First-principles data

tetragonal LiZrNiIn (space group No. 129) | LAK | theoretical band gap: 0.00 eV
rhombohedral LiAlPb2O6 (space group No. 146) | r2SCAN | m_e*: 0.32 m_0
CrRuIr2 (space group P4/mmm), on the lattice of NbRuIr2 | r2SCAN+SOC (remark: doubtful) | net spin moment: 0.23 μB per atom
orthorhombic Pt5PdGe3 (space group No. 38) | PET-OMat-S (machine-learned potential) | volume per atom: 15.8 Å3/atom
Bi3InSe6 (space group R-3m), R-3m order with 17% unlike pairs | rev-vdW-DF2 | volume per atom: 28.1 Å3/atom
C4H5IN2O (space group P-1) | N12 | hole effective mass m_h* harmonically averaged over directions: 3.200 m_0
trigonal Ti4S2Se5Te (space group No. 156) | rev-vdW-DF2 | reflectivity R(λ = 589 nm): 34.66 % | real part of the complex refractive index at 589 nm: 2.561 | extinction coefficient k at 589 nm: 1.731 | real part of the complex refractive index at 193 nm: 1.085 | extinction coefficient k at 193 nm: 1.495
monoclinic CoPdAu2Sn4 (space group No. 12), biaxial ε_∥ = -2.4%, (100) plane | PBEsol+DMFT | maximum long-time d-shell magnetic moment in the paramagnetic phase: 0.305 μB | maximum short-time (τ = 0) d-shell moment: 1.369 μB | quasi-particle mass in units of the bare band mass: 1.255
orthorhombic Mg2ZnS2Te (space group No. 36) | HSE06 | a-axis lattice constant: 12.26 angstrom | unit cell dimension b: 7.167 angstrom | c lattice constant: 6.755 angstrom | density ρ: 3.422 g/cm^3 | average nearest-neighbor distance: 2.446 angstrom
CdHg4SeTe4 (space group Imm2) | r2SCAN | compression modulus: 42 GPa
Cu2ZnSiTe3S (space group Pc) | PBEsol | enthalpy of formation: -0.22 eV atom⁻¹
Heusler VCo2Ga | PBEsol | net spin moment: 0.50 μB per atom [expt.: saturation moment per atom = 0.487 μB (at 4.2 or 5 K)]